Ti4WRu3 (P4/mmm), Mn substituting for Ti (8-fold site), 1 in 16; DFT-PBEsol; N(E) within ~0.4 eV of EF 0.632 states/eV per atom; spin polarisation near the Fermi level 13.15 %; total spin moment per cell 3.37 μB; maximum spin magnetic moment on a single atom 3.120 μB
Co₂MnGe (Fm3̄m, no. 225), iron substitutional on cobalt (Fe(Co)), on 1 of 16 sublattice sites; DFT-PBEsol; N(E) within ~0.4 eV of EF 0.441 states/eV per atom; spin polarisation near the Fermi level 65.79 %; total spin moment per cell 39.01 μB; maximum spin magnetic moment on a single atom 2.971 μB
ZnNi₃Y₂Ge₄ (P4̄m2, no. 115); DFT-PBEsol; N(E) within ~0.4 eV of EF 0.402 states/eV per atom
rhombohedral CuLaO₃, radium substitutional on lanthanum (Ra(La)), dopant: Ra, 25%; DFT-PBEsol; N(E) within ~0.4 eV of EF 0.329 states/eV per atom
ZnNi₈Ir₂ (C2/m, no. 12), platinum substitutional on iridium (Pt(Ir)), on 1 of 6 sublattice sites; HSE03; N(E) within ~0.4 eV of EF 0.877 states/eV per atom
NiAs-type TiS; r²SCAN+D3(BJ); N(E) within ~0.4 eV of EF 0.583 states/eV per atom
Ag₂La₄O (I4/mmm, no. 139), neutral hydrogen in an interstitial position (Hᵢ), simulation box of 35 atoms; OFR2; N(E) within ~0.4 eV of EF 0.860 states/eV per atom
Pd₂PtSc₅ (Fmmm, no. 69), neutral palladium on the platinum site (Pd(Pt)), simulation box of 32 atoms; r²SCAN+SOC; N(E) within ~0.4 eV of EF 1.020 states/eV per atom
ScAl3Ir2CoNi (Cm); DFT-PBEsol; N(E) within ~0.4 eV of EF 0.412 states/eV per atom; ΔE_mix vs. R3̄m Sc₄Ir₂CoNi and R3̄m Al₄Ir₂CoNi 1.306 meV atom⁻¹
ZnRuBa₂N (P4/mmm, no. 123), carbon substitutional on nitrogen (C(N)), on 1 of 6 sublattice sites; DFT-r2SCAN; N(E) within ~0.4 eV of EF 0.528 states/eV per atom
Al₂In₃N₃As₂ (Cm, no. 8), neutral missing nitrogen atom (v(N)) (site 2 of 3), simulation box of 30 atoms; DFT-PBEsol; N(E) within ~0.4 eV of EF 0.204 states/eV per atom
MnScLi₂S₄ (P2/m, no. 10), neutral copper in an interstitial position (Cuᵢ), simulation box of 32 atoms; DFT-HSE06; N(E) within ~0.4 eV of EF 0.149 states/eV per atom; spin polarisation near the Fermi level 99.70 %; total spin moment per cell 17 μB; maximum spin magnetic moment on a single atom 4.333 μB
Al₂Ti (C2/m, no. 12); DFT-HSE06; N(E) within ~0.4 eV of EF 0.332 states/eV per atom
SrPtGa6 (P4/mmm), neutral Pt vacancy, 32-atom cell; DFT-r2SCAN; N(E) within ~0.4 eV of EF 0.280 states/eV per atom
BiIn₃Mg₁₂ (P4/mmm, no. 123); HSEsol (remark: doubtful); N(E) within ~0.4 eV of EF 0.326 states/eV per atom
SnYBa₂O₆ (Fm3̄m, no. 225), sulfur substitutional on oxygen (S(O)), on 1 of 18 sublattice sites; DFT-HSE06; N(E) within ~0.4 eV of EF 0.095 states/eV per atom